compound & case & theory & remark & result \\
\hline
monolayer HfS2 on a polar monolayer of CuBiP2S6 & √3×√3 on 1×1 cells, rotated by 30°, the polar layer strained to fit, the polar layer's dipole away from HfS2, which lies on its side without the Cu & rev-vdW-DF2 & not checked against measurements & interlayer spacing between the facing atomic planes 3.040 Å; electrostatic potential step (vacuum above minus below) -0.340 V \\
double-layer MoSSe with AbA BcB stacking order and S-terminated outer surfaces (planes S, Mo, Se, Se, Mo, S) & at +2% biaxial strain, sites lettered from the bottom, anions in capitals & DFT (LDA) & not checked against measurements & interlayer spacing between the facing atomic planes 3.054 Å; electrostatic potential step (vacuum above minus below) -61.8 mV; interlayer shear mode of rigid layers 21.9 cm-1; interlayer breathing mode of rigid layers 33.0 cm-1; splitting of the top two valence bands at K 74 meV; mean electrostatic potential at the upper layer's atoms minus the lower's -58.0 mV \\